DFT results

[DFT-LDA] YGaAl2N4 (space group Cm), on the lattice of ScGaAl2N4: theoretical smallest direct gap = 3.079 eV
[PET-OMat-S (machine-learned potential)] intermetallic Al2LaZn3 (space group P6/mmm): shear modulus (Hill average) = 33.24 GPa, Young's modulus (Hill average) = 85.95 GPa, elastic constant C11 = 99.72 GPa, elastic constant C12 = 56.08 GPa, elastic constant C13 = 40.43 GPa, elastic constant C33 = 154.8 GPa
[HSE] LuCuSi (space group P63mc): bulk modulus = 98 GPa
[OFR2] indium tin antimonide InSnSb (space group P63mc): formation energy = 0.0 eV per atom
[r²SCAN] ZnHg3STe3 (space group R3m), +2.4% biaxial strain in the (11-20) plane, other dimensions held (remark: without LO-TO splitting): highest zone-center phonon frequency = 250 cm⁻¹
[PET-OMAD-S (machine-learned potential)] AlGa2PAs2 (space group Imm2): formation energy = -0.4 eV per atom
[AM05] Al4PAs3 (space group Pmm2): bulk modulus = 74 GPa
[r²SCAN+rVV10] Ca4NBiTe (space group Cmcm): hole mass (harmonic mean over directions) = 0.266 m_e
[PET-OMat-S (machine-learned potential)] intermetallic ZrWIr6 (space group P-6m2): elastic constant C44 = 145.4 GPa, Poisson's ratio (Hill average) = 0.261, longitudinal speed of sound in a polycrystal = 5.192 km/s, transverse speed of sound in a polycrystal = 2.953 km/s, elastic Debye temperature = 394.4 K
[GGA-PBEsol] intermetallic ZrNbAl6 (space group Cmmm) (remark: without LO-TO splitting): highest zone-center phonon frequency = 369 cm⁻¹
[r²SCAN] MgCd5S4Te2 (space group Pmm2) (remark: doubtful): static dielectric constant = 9
[r²SCAN] intermetallic Rh2CuGa (space group Fm-3m): density = 10.73 g/cm³, mean distance to the nearest neighbour = 2.573 Å, lattice constant a = 5.942 Å, mean distance from the Ga site to its 8 nearest neighbours = 2.573 Å
[HSE] Al2AsPSe6Te2 (space group P1), on the lattice of Ga2AsPSe6Te2: theoretical band gap = 1.1 eV
[GGA-PBEsol] K2NaSbS2Se2 (space group Fmm2): mean electronic relative permittivity = 4.886, long-wavelength refractive index (mean over directions) = 2.211
[r²SCAN] NiIn2 (space group I4/mcm), on the lattice of IrIn2: lowest optical phonon at the zone centre (negative if imaginary) = 14.87 cm⁻¹
[HSE] B2 rhodium aluminide (space group Pm-3m), -2% uniaxial strain along [110]: lowest optical phonon at the zone centre (negative if imaginary) = 270.4 cm⁻¹